Task: estimate the r2SCAN result for tetragonal (P42/nmc) ZrO2 with N on 3.12% of the anion sites and F on 3.12% of the anion sites (stress-free, Zr32O60N2F2 cell) (remark: not checked against measurements).
Answer: ⟨ε∞⟩ 5.10

Task: estimate the r2SCAN+rVV10 result for a single Ru adatom on Cu(111) with Ge in a quarter of its top layer (remark: not checked against measurements; functionals disagree on its spin; the added element's arrangement is assumed).
Answer: minimum activation energy for surface diffusion by hopping 0.294 eV and barrier for replacement of a surface-layer atom by the adatom (exchange process) 0.369 eV

Task: estimate the HSE06 on r2SCAN+rVV10 geometries result for Lu-doped antipolar orthorhombic Pbca HfO2 with 12.5% Lu on the cation sites and 3.12% charge-compensating O vacancies on the O sites (zero external stress, random alloy modelled by one Hf28Lu4O62 SQS) (remark: not checked against measurements).
Answer: highest occupied level relative to that of the polar Pca2_1 phase, aligned at the anions -0.10 eV and CBM position referenced to the CBM of the polar Pca21 phase, using anion alignment -0.06 eV

Task: estimate the r2SCAN+rVV10 result for polar orthorhombic (Pca21) ZrO2 with Gd on 6.25% of the cation sites and compensating vacancies on 1.56% of the O sites ((001) layer strained biaxially by +2%, random alloy modelled by a single Zr30Gd2O63 SQS, no domain walls, long axis as 1 and polarization direction as 3, fluorite taken as the nonpolar reference) (remark: not checked against measurements).
Answer: d33,f along the film normal -5.55 pm/V

Q: What does CCSD(T)//ωB97X-D3(BJ) give for the gas-phase negative-ion formation process CrI + e⁻ → I⁻ + Cr (remark: not checked against measurements)?
A: The thermodynamic threshold energy at 0 K is -0.29 eV.

Task: estimate the transition-state theory on rev-vdW-DF2//r2SCAN+rVV10 result for the reaction MoO2Br2 → MoOBr2* + O* on bare (0001) face of ruthenium (1.01 nm² surface unit cell, gas-phase pressure of 10 Pa) (remark: this method missed its lab check on sticking probabilities; a higher saddle may lie on the way; a lower path may exist; a structure isn't fully relaxed; other bonds change too; the adsorbed molecule has a nearly broken bond; the product can fall back, so it assumes a further step that takes 1 s; with estimated vibrations).
Answer: log₁₀ of the net reaction rate per surface site (s⁻¹) at 150 °C, side reactions ignored -4.2, log₁₀ of the net reaction rate per surface site (s⁻¹) at 250 °C, side reactions ignored -2.3, log₁₀ of the net reaction rate per surface site (s⁻¹) at 350 °C, side reactions ignored -1.9 and log₁₀ of the net reaction rate per surface site (s⁻¹) at 450 °C, side reactions ignored -1.6

Q: What does LDA give for the perovskite polymorph of LaScO3 (monodomain (110) epilayer at 0 K, -2% equibiaxial strain, Pnma, pseudocubic a ≤ b, fixed-strain boundary conditions) (remark: not checked against measurements)?
A: The avg. static dielectric constant κ is 27.3, the out-of-plane static dielectric constant is 27.1, the static dielectric constant ε0 in the a direction is 27.9, the static dielectric tensor component εbb is 27.9 and the static permittivity parallel to the c axis is 26.2.

Q: What does r2SCAN+rVV10 give for a slab model of the orthorhombic Pca21 HfO2 (101) surface (free-standing, 4 cation layers) (polar axis: c, cell area: 36 Å², adsorbed H2O: 3 per face, H⁺ moved from positive to negative face: 1) (remark: not checked against measurements)?
A: The average metal–oxygen bond distance for O bonded to 3 cations at the positively poled surface is 2.08 Å, the mean net Bader charge of O coordinated to 3 metal atoms at the positive polar face is -1.32 e, the mean bond distance to the cation for 1-coordinate OH on the positively polarised face is 1.99 Å, the average Bader charge of OH coordinated to 1 cation on the positively polarized surface is -0.67 e, the average M–OH distance for OH bridging 2 metal centers on the P+ side is 2.18 Å and the ⟨q_Bader⟩ for OH coordinated by 2 cations on the positive polar face is -0.69 e.

Task: estimate the RPBE//rev-vdW-DF2 result for BHI(a) → BI(a) + H(a) on the Mo(110) facet (remark: the barrier may be far too high, as the path may not begin at the reactant's lowest pose; only an estimate, as no saddle converged).
Answer: intrinsic activation energy of the surface step, from the adsorbed reactant 0.40 eV

Task: estimate the HSE06 result for interstitial Cr in monoclinic ZrO2 in P21/c (in the lowest form on its migration path) (remark: a rival form or path lies close; the supercell may bias an open shell's anisotropy; not checked against measurements).
Answer: lowest principal value of the defect elastic dipole, q = +3, Fermi energy at the valence-band maximum (expansion positive) -2.5 eV, intermediate principal value of the force dipole tensor (elastic dipole, positive for dilation of the crystal) in the +3 charge state, EF at the valence band top 14.9 eV and largest elastic dipole eigenvalue at charge +3, Fermi energy at the valence-band maximum (positive if the lattice expands) 21.3 eV

Task: estimate the r2SCAN+rVV10 result for 4-atom Au cluster on α-SiO2(101) (cristobalite) with a surface F density of 4.9 nm⁻² (lowest-energy geometry found, no chemical reaction with the support) (remark: this method missed its lab check).
Answer: per-atom dissociation energy of the supported cluster into isolated adatoms 1.57 eV, reaction energy for cluster(N) → cluster(N−1) + isolated adatom, all adsorbed 2.52 eV, ΔE per atom relative to bulk metal 1.90 eV, average binding energy per atom of the supported cluster, free-atom reference (positive = bound) 1.92 eV and fragmentation energy into adsorbed clusters of 2 and 2 atoms 1.33 eV

Q: What does LDA give for tetragonal (P42/nmc) Hf0.5Zr0.5O2 with Ba on 3.12% of the cation sites and compensating vacancies on 1.56% of the O sites (clamped to the polar phase's (001) plane at +2% biaxial strain, in its own lowest orientation, one quasi-random Zr16Hf15BaO63 cell) (remark: not checked against measurements; the tetragonal cell is distorted, and is tetragonal only on average)?
A: The calculated band-gap energy (counting any defect levels) is 4.0 eV.

Q: What does r2SCAN+rVV10 give for the 180° polarization domain wall on (10-10) in wurtzite-structure Al0.870Sc0.130N (inversion boundary IDB* with zigzag structure, one sample of random alloy disorder on 216 sites)?
A: The single-domain lattice parameter a is 3.162 Å and the c-axis lattice parameter (single domain) is 4.999 Å.

Task: estimate the r2SCAN+rVV10//rev-vdW-DF2 result for the dissociation of adsorbed CH2 into adsorbed CH and H on the Ni/Si-terminated NiSi(111) surface (remark: not checked against measurements).
Answer: reaction energy E_rxn, non-interacting separate adsorbates -0.02 eV

Q: What does optB88-vdW//rev-vdW-DF2 give for CH3C(CH3)C(CH3)CH3* on Al-terminated RuAl(100) (remark: the same calculation in rev-vdW-DF2 missed its lab check on binding energies)?
A: The ΔG_ads (harmonic approximation, 200 °C, 10 Pa) is 0.65 eV, the ΔG_ads (harmonic approximation, 300 °C, 10 Pa) is 0.95 eV and the ΔG_ads (harmonic approximation, 400 °C, 10 Pa) is 1.25 eV.

Q: What does HSE06 give for an interstitial O2 molecule in amorphous In-Ga oxide (In:Ga = 1:1) (at a site beside a void where it rests at charge 0 as a triplet O2 molecule, with O bonded to no metal, and O bonded to no metal) (remark: a learned potential made the glass; not checked against measurements, and a related check on crystals missed; one site in one model)?
A: The effective Hubbard correlation energy U of the defect is -0.13 eV.

Task: estimate the rev-vdW-DF2//r2SCAN+rVV10 result for the reaction BuNH2 → C4H10N* + H* (by N-H scission; BuNH2 = butylamine) on bare (110) face of tungsten (1.13 nm² surface unit cell) (remark: r2SCAN+rVV10 missed its lab check on barriers).
Answer: transition-state energy relative to the adsorbed state 0.90 eV and transition-state energy relative to the separated reactants -0.70 eV

Task: estimate the rev-vdW-DF2 result for CH3OH* → CH3* + OH* on Si-terminated C54-TiSi2(111) (remark: a structure isn't fully relaxed).
Answer: TS C···O distance (bond cleavage) 2.40 Å, transition-state imaginary-mode wavenumber with immobile slab atoms, sign dropped 107 1/cm, q_Bader(ads) at the TS -0.73 e and ZPVE correction to the forward barrier height -0.18 eV

Q: What does a mean-field microkinetic model on rev-vdW-DF2 (worse than guessing on published processes) give for thermal ALD of TaSi2 on Si-terminated TaSi2(10-12) from TaI5, then SiH2Cl2 (doses: 10 Pa for 2 s then 100 Pa for 10 s, with 5 s purges) (remark: this model missed its lab check; growth from the precursor alone may be false; whether it grows is reversed if a metal atom can join or leave the film with one halogen; no growth of TaSi2; that may be false, as this functional puts deposition too far uphill; not yet steady)?
A: The net areal density of Si atoms added per cycle at 100 °C is 0.00 atoms/nm² and the net areal density of Ta atoms added per cycle at 100 °C is 0.00 atoms/nm².

Task: estimate the optB88-vdW//r2SCAN+rVV10 result for a full inhibitor layer of trimethylamine (bound by NMe3 → C3H8N* + ½ H2) on clean (100) surface of TiN (inhibitor coverage 2.8 nm⁻² (molecules), 1.78 nm² cell) (remark: r2SCAN+rVV10 missed its lab check on layers' densities and losses; its electronic state is in doubt; this layer may not form).
Answer: layer-averaged reaction energy per molecule -0.45 eV and reaction energy for returning the most weakly bound molecule to the layer -0.39 eV

Task: estimate the transition-state theory on r2SCAN+rVV10 result for the reaction [C5H6O2]H* + MoCl5 → [C5H6O2]MoCl4* + HCl at a full inhibitor layer of acetylacetone (enol) (bound by Hacac → C5H7O2* + ½ H2; 2.4 per nm²) on bare Pt(111) (1.67 nm² cell, gas at 10 Pa) (remark: not checked against measurements; with estimated vibrations).
Answer: decadic logarithm of the rate constant for release of the gaseous product from the surface in s⁻¹ at 400 °C 12.8 and log10 of the reactive sticking coefficient at 400 °C -3.0

Task: estimate the LDA result for rutile TiO2 with 4 Ti replaced by Sn in a supercell of 8 formula units (SG Cm, 1 SQS cell, unstressed, ideal-rutile axes a ≤ b) (remark: not checked against measurements; undoped rutile TiO2 comes out much too soft; includes local shifts around the defects).
Answer: average a-axis polar displacement of titanium atoms 0.037 Å, mean polar displacement Δ_Ti along b 0.037 Å and average polar displacement of Ti along c 0.007 Å

Task: estimate the rev-vdW-DF2//r2SCAN+rVV10 result for the reaction C5H9O2* + H2O → tBuCOOH + OH* at a full inhibitor layer of pivalic acid (bound by tBuCOOH + NH2* → C5H9O2* + NH3; 3.4 per nm²) on amorphous Si3N4 with 4.3 NH2 and 4.3 NH per nm² (1.16 nm² cell) (remark: r2SCAN+rVV10 missed its lab check on layers' densities and losses; a higher saddle may lie on the way; its edge-sharing tetrahedra may be unusually reactive; one patch of a glass that a learned potential made; the slab has a lower form).
Answer: transition-state energy relative to the adsorbed state 0.97 eV and transition-state energy relative to the separated reactants 0.63 eV

Task: estimate the ωB97M-V/SMD//B3LYP-D4 result for aqueous-phase Si–Cl bond breaking by F⁻ attack on a SiH(SiH3)2–Cl cluster representing silicon after halogen etching (1 M etchant, 3 more waters treated explicitly, associative channel) (remark: this method missed its lab check; the change with temperature is unreliable; rough, as its top isn't a saddle).
Answer: Gibbs energy of activation at 80 °C taken as the largest increase from the reactants or any preceding minimum 40.8 kJ mol⁻¹ and per-bond log10 TST rate (rate in s⁻¹) for 1 M etchant at T = 80 °C 6.8

Q: What does r2SCAN give for an O atom (bonded to 1 In and 2 Ga; 3.53 Å from the defect) at interstitial H (charge +1; as a hydroxyl; nearest metals Zn at 2.4 Å, In at 2.6 Å, In at 2.7 Å, Zn at 2.9 Å and Zn at 3.0 Å) in InGaZnO4 quenched into the amorphous state at 3 K ps⁻¹ (remark: not checked against measurements; a learned potential made the glass; without the cell's charged background, about 0.2 eV higher per unit of positive charge; with the core hole its sign may differ)?
A: The initial-state O 1s binding energy relative to the average for oxygen in the defect-free film is -0.03 eV and the initial-state O 1s core-level binding energy shift relative to the same atom in the defect-free structure is 0.14 eV.

Task: estimate the RPBE result for a lone Al ad-atom on Pd(111) (remark: the same calculation in r2SCAN+rVV10 missed its lab check on barriers; the slab's magnetism may be an artefact).
Answer: minimum activation energy for surface diffusion by hopping 0.154 eV

Q: What does PBEsol + SOC + Landauer transport give for the Al-rich (1 0 0) antiphase boundary with displacement vector 1/2[1 -1 1] in CsCl-type OsAl (remark: the same calculation in r2SCAN missed its lab check on pure metals' clean boundaries)?
A: The area-normalized resistance is 3.39 fΩ m², the mean reflection coefficient for electrons is 80.4 % and the area-normalized Landauer conductance is 0.2371 ×10¹⁵ S/m².

Task: estimate the ωB97M-V//ωB97X-D3(BJ) result for gaseous SbCl3(PH3) (name: trichloro(phosphine)antimony).
Answer: negative of the anion's reorganization energy from the neutral geometry (anion fragments into a loose complex) -1.57 eV

Task: estimate the r2SCAN+rVV10 result for wurtzite Al0.83Sc0.17N:O with 6.25% anion-site substitution and 2.08% of cation sites vacant for charge compensation (zero external stress, random alloy modelled by one Al39Sc8N45O3 SQS).
Answer: effective coordination number of Al 4.0, mean bond length around Al 1.892 Å, effective coordination number of Sc 4.0, mean bond length around Sc 2.061 Å, effective coordination number of N 3.8 and mean bond length around N 1.913 Å

Q: What does r2SCAN on r2SCAN+rVV10 geometries give for a surface Ir atom (bonded to 9 Ir, and to Br of the adsorbate; 0.1 Å above the adsorbate-free surface's top heavy atom; one of 5 alike) beside reacted SiBr4 (split into Br2Si (on Ir) and 2 × Br (on Ir)) on adsorbate-free Ir (111) facet (areal coverage of 0.98 per square nanometer) (remark: other products may be lower)?
A: The ground-state Bader charge of Ir is 0.04 e and the atoms-in-molecules (AIM) charge on Ir with the core vacancy present and its charge counted is -0.12 e.

Q: What does ωB97M-V//ωB97X-D3(BJ) give for TaBr2⁺ → Br⁺ + TaBr in the gas phase (remark: not checked against measurements; includes a large, rough spin-orbit shift; a ground state's spin is unsure)?
A: The energy change on dissociation at 0 K is 8.33 eV.

Task: estimate the ωB97M-V//ωB97X-D3(BJ) result for the gas-phase reaction e + MoF → F⁺ + Mo + 2e (remark: not checked against measurements).
Answer: thermodynamic threshold energy at 0 K 22.29 eV